First-principles data

Y2Ti2GeSi [P4mm]
functional: r2SCAN meta-GGA
computed VBM–CBM gap: 0.00 eV